PBE0-D3(BJ)//ωB97X-D3(BJ) gives H⁻ production by DEA to gas-phase HC3N with NCCC as the neutral fragment (parent molecule: cyanoacetylene) (remark: not checked against measurements) a thermodynamic threshold (T = 0 K) of 5.14 eV.

B2GP-PLYP-D3(BJ)//ωB97X-D3(BJ) gives electron-impact fragmentation of free [CuBr]2 into the CuBr⁺ cation and the CuBr⁻ anion (remark: not checked against measurements) a thermodynamic threshold (T = 0 K) of 10.56 eV.

PBE0-D3(BJ)//ωB97X-D3(BJ) gives the gas-phase dissociative ionization e⁻ + AsMe2(NHMe) → AsMe2⁺ + NHMe + 2 e⁻ (remark: not checked against measurements) a thermodynamic threshold (T = 0 K) of 10.42 eV.

CCSD(T)//ωB97X-D3(BJ) predicts that the gas-phase dissociative electron attachment e⁻ + SiMe(OMe)2 → SiMe(OMe)⁻ + OCH3 (remark: not checked against measurements) has a thermodynamic threshold (T = 0 K) of 3.24 eV.

r²SCAN-D4//ωB97X-D3(BJ) gives the ion-pair process e⁻ + Rh(CO)3(NO) → [Rh(CO)2(NO)]⁻ + [CO]⁺ + e⁻ (gas phase) (remark: not checked against measurements; the double hybrid and the other functionals disagree) a thermodynamic threshold (T = 0 K) of 12.94 eV.

PBE0-D3(BJ)//ωB97X-D3(BJ) predicts that the gas-phase EI fragmentation pathway AlH(NiPr2) + e⁻ → [AlH]⁺ + NiPr2 + 2e⁻ (remark: not checked against measurements) has a thermodynamic threshold (T = 0 K) of 10.59 eV.

r²SCAN-D4//ωB97X-D3(BJ) predicts that the gas-phase dissociative ionization e⁻ + CoHCl → CoH⁺ + Cl + 2 e⁻ (remark: not checked against measurements) has a thermodynamic threshold (T = 0 K) of 12.15 eV.

B2GP-PLYP-D3(BJ)//ωB97X-D3(BJ) gives the gas-phase dissociative ionization e⁻ + PH2(NMe2) → PH(NMe2) + H⁺ + 2 e⁻ (remark: not checked against measurements) a thermodynamic threshold (T = 0 K) of 16.61 eV.